At the LDA level, Al2HfO6Pb [P4/mmm] shows an effective mass of electrons of 0.49 m₀.

At the PBEsol level, baddeleyite-type O2Ti [P21/c] shows an effective mass of electrons of 1.82 m₀. Experimentally, O2Ti (anatase, I41/amd) has an electron mass of 1 m_e (smallest effective mass, slightly oxygen-deficient).

At the r2SCAN level, I2Sr [Fm-3m] ((001) plane strained biaxially by -1.5%) (remark: doubtful) shows an effective mass of electrons of 0.52 m₀.

According to PBE, AlGa3S6 [Cm] has an effective mass of electrons of 0.18 m₀.

At the r2SCAN+D3(BJ) level, BiNbC2 [P63mc] shows an effective mass of electrons of 0.41 m₀.

At the PBEsol level, Cd4Mg2Se7Zn [R3m] shows an effective mass of electrons of 0.09 m₀.

According to revTPSS, BN2Na3 [P21/c] ((100) plane strained biaxially by -0.8%) has an effective mass of electrons of 0.44 m₀.

According to LDA, Hf2S3Se [P3m1] (shear strain of +2.25% between the [0001] and [11-20] directions) (remark: doubtful) has an effective mass of electrons of 0.56 m₀.

According to PBEsol, AlGaO5Sn [P2/m] has an effective mass of electrons of 0.27 m₀.

At the PBE level, LaO3Y [P3m1] ((10-10) plane strained biaxially by +4.5%) shows an effective mass of electrons of 0.95 m₀.

According to PBE, Al7As4Sb3 [R3m] (ε_biax = -4.5% in the (0001) plane, all other strains zero) (remark: doubtful: the gap is so narrow that the bands may be inverted) has an effective mass of electrons of 0.31 m₀.

At the r2SCAN level, a sheet of GeSb2STe3 (+1.5% uniaxial strain in its plane, at right angles to a shortest lattice vector) shows an effective mass of electrons of 0.17 m₀.

At the PBEsol+SOC level, As2BGa [P-4m2] shows an effective mass of electrons of 0.25 m₀.

At the GFN1-xTB (tight binding) level, C5GeSi4 [P3m1] shows an effective mass of electrons of 0.58 m₀.

At the PBE level, Hf3ZrO8 [P2/m] (at 3 GPa) (remark: doubtful) shows an effective mass of electrons of 0.94 m₀.

At the LDA level, Br3Cl3Cs2Pb2 [Pmmm] (uniaxial [010] strain of +0.8%) shows an effective mass of electrons of 0.19 m₀.

At the r2SCAN+D3(BJ) level, I3Sb [P63] (uniaxial [11-20] strain of -3.6%) shows an effective mass of electrons of 0.47 m₀.

According to PBE, Y2ScAlN4 [R3m] (remark: doubtful: the gap is so narrow that the bands may be inverted) has an effective mass of electrons of 0.24 m₀.

At the r2SCAN level, KLaO6Ti2 [Amm2] shows an effective mass of electrons of 0.69 m₀.

At the SCAN level, O4Pb3Sn [I4mm] shows an effective mass of electrons of 0.32 m₀.

According to optB88-vdW, C2HfSi [P63mc] ((0001) plane strained biaxially by +1.6%) has an effective mass of electrons of 0.34 m₀.

At the PBE level, NbO4Sc [P-4m2] (under 8 GPa pressure) (remark: doubtful) shows an effective mass of electrons of 0.63 m₀.

According to LAK, K4Cl3Br [Pmmm] (+2.4% biaxial strain in the (010) plane) has an effective mass of electrons of 0.39 m₀.

According to PBEsol, AlNbO6Sr2 [P4/mmm] (in the Sr2ScNbO6 lattice) (remark: doubtful) has an effective mass of electrons of 0.42 m₀.

At the WC level, cubic BaCl2 [Fm-3m] (uniaxial [001] strain of +1.5%) (remark: doubtful) shows an effective mass of electrons of 0.94 m₀.

At the PBE+D4 level, AlGa2InO6 [Cm] ((001) plane strained biaxially by +1.6%) shows an effective mass of electrons of 0.22 m₀.

According to PBEsol, marcasite-type RuP2 [Pnnm] has an effective mass of electrons of 0.66 m₀.

At the PW91 level, AsAlO3 [R3m] shows an effective mass of electrons of 0.76 m₀.

According to SCAN, Sn2TiGeS4Se4 [C2] (on the lattice of Sn2SiGeS4Se4) has an effective mass of electrons of 0.90 m₀.

At the mBJ level, Cs2NaAlF6 [Fm-3m] shows an effective mass of electrons of 0.77 m₀.

At the GLLB-SC level, B3NP2 [Imm2] ((100) plane strained biaxially by +3%) (remark: doubtful) shows an effective mass of electrons of 0.37 m₀.

At the PBE level, GeO4Si [P2/c] ((001) plane strained biaxially by +1%) shows an effective mass of electrons of 0.30 m₀.